Computed values

When Ag4ZnCdSi2S4Se4 (space group P1) is calculated with PBEsol, the mean electron effective mass is 0.13 electron masses.

We ran rVV10 on a sheet of SnBiSbTe4 (space group P2/m) (2 layers) and found that its mean electron effective mass is 0.10 electron masses.